Calculated properties

Ir4CuB3 (Pmmm)
functional: r2SCAN
absorptive part of the interband relative permittivity at 0.5 eV: 43
absorptive part of the interband relative permittivity at 0.75 eV: 29
absorptive part of the interband relative permittivity at 1 eV: 23
absorptive part of the interband relative permittivity at 1.25 eV: 17
absorptive part of the interband relative permittivity at 1.5 eV: 17
absorptive part of the interband relative permittivity at 2 eV: 15